{"formula": "interfacial diffusion of B along the N-terminated Rh(111)–TiN(111) coincidence boundary", "case": "16:13 coincidence cell, rotation angle 13.9°, TiN strained by -0.4% and -0.4%", "xc": "r²SCAN", "remark": "this method missed its lab check; an idealized interface", "energy change on segregation from the lowest-energy site in bulk Rh (negative if energetically favourable) [eV]": -0.16}
{"formula": "interphase-boundary diffusion of Mg along coincidence-matched Rh(111)/Al-terminated α-Al2O3(0001)", "case": "3:1 coincidence cell, rotation angle 30°, Al2O3 strained by -2.2% and -2.2%", "xc": "PBEsol", "remark": "the same calculation in r2SCAN missed its lab check; an idealized interface; the cell's two interfaces act on each other across the thin layer", "energy change on segregation from the lowest-energy site in bulk Rh (negative if energetically favourable) [eV]": -0.51}
{"formula": "migration of W atoms along the symmetric Σ7 [-111] tilt grain boundary on the (321) plane in fcc Rh", "xc": "PBEsol", "remark": "the same calculation in r2SCAN missed its lab check", "energy change on segregation from the lowest-energy site in bulk Rh (negative if energetically favourable) [eV]": -0.03}